MgMnSc4Se8 [F-43m]
functional: PET-OMat-S (machine-learned potential)
cell volume per atom: 25.1 A^3/atom